## tetragonal PbTiO3 (P4mm), Sc on Pb's site
DD-RSH-CAM results
nearest-neighbour distance d_NN of Sc (neighbour: O), charge +1: 2.07 angstrom
Sc displacement from the ideal lattice site, charge state +1: 0.48 angstrom
nearest-neighbour distance d_NN of Sc (neighbour: O), charge 0: 2.07 angstrom
Sc displacement from the ideal lattice site, charge state 0: 0.49 angstrom